First-principles data

At the r²SCAN+rVV10 level, the reaction C3H9Si* → CH3* + C2H6Si* at a full inhibitor layer of (dimethylamino)trimethylsilane (bound by SiMe3(NMe2) → SiC3H9* + C2H6N*; 1.1 per nm²) on (2×2)-O/Ru(0001) with 1/4 ML of O at hcp sites (1.76 nm² surface unit cell) shows a Bader atomic charge of the Ru atom taking part in the reaction, at the transition state of -0.02 e, a Bader atomic charge of the Si atom taking part in the reaction, at the transition state of 2.71 e and a Bader atomic charge of the C atom taking part in the reaction, at the transition state of -0.68 e.